| compound | symmetry | theory | remark | ΔEf [eV per atom] |
|---|---|---|---|---|
| Cd₄S₃Se | #12 | LDA | doubtful: it includes the strain energy of another functional's geometry | -0.55 |
| Bi₂AuMg₆ | #189 | HSE06 | doubtful: it includes the strain energy of another functional's geometry | -0.37 |